magnesium zinc selenide (MgZnSe2) (space group #160) / optPBE-vdW / bulk modulus 50 GPa
silver scandium aluminum oxide (Ag2ScAlO4) (space group #164), 1/1 superlattice / r2SCAN / maximum zone-centre vibrational frequency of the computational cell 729.8 cm⁻¹
CsRb2NbSe3Te (space group Cm), +3% uniaxial strain along [010], other dimensions held / HSE06 / calculated band gap 2.62 eV
Ag3Pd (space group I4/mmm) / r2SCAN / DOS near E_F (about ±0.2 eV) 0.261 states/eV per atom / mean Fermi velocity ⟨v_F⟩ 11.21 10⁵ m/s
SnGe5C2 (space group #35) / PBEsol / lattice parameter a 7.174 Å / lattice constant b 7.444 Å / lattice parameter c 5.386 Å / density 5.840 g/cm^3 / average distance from each atom to its closest neighbor 2.182 Å / distance from germanium to the closest atom in its first coordination shell 2.084 Å
MgAgZn2 (space group I4/mmm) / PBEsol / Debye temperature from elastic constants 269.0 K
Cu2BeGeSe4 (space group #121) / PET-OMAD-S (machine-learned potential) / cell volume per atom 19.9 Å^3/atom
10H-ZnS (space group P63mc) / HSEsol / calculated band gap 3.25 eV [observed: ZnS (phase not stated): band gap = 3.6 eV (300 K)]
ZnCd5SSe5 (space group #146) / PBEsol (remark: doubtful) / static dielectric constant 10.7
Sr-Zn-Sn compound SrZnSn3 (space group #107) / PBEsol / density 6.265 g/cm^3 / average distance from each atom to its closest neighbor 2.875 Å / lattice parameter a 5.084 Å / lattice parameter c 10.44 Å / mean Zn-site bond distance (CN = 5) 2.721 Å
Sc-Mo compound ScMo5 (space group #123) / PBEsol / DOS near E_F (about ±0.2 eV) 0.745 states/eV per atom / Voigt–Reuss–Hill shear modulus 92.57 GPa / polycrystalline Young's modulus (Hill) 240.8 GPa / C11 377.7 GPa / C12 141.4 GPa / C13 121.0 GPa
zirconium platinum silicide (ZrPt6Si4) (space group #187) / r2SCAN (remark: without LO-TO splitting) / highest optical phonon frequency at Γ 449 cm⁻¹